Calculated properties

Q: What does r²SCAN give for tetragonal ThCr4Al8 (space group I4/mmm)?
A: The magnitude of CQ(Cr) is 9.79 MHz and the frequency of the uppermost Cr NQR line is 5.21 MHz.

Task: estimate the r²SCAN result for LaAg10Al2 (space group Fmmm).
Answer: magnitude of CQ(Al) 2.28 MHz and frequency of the uppermost Al NQR line 0.607 MHz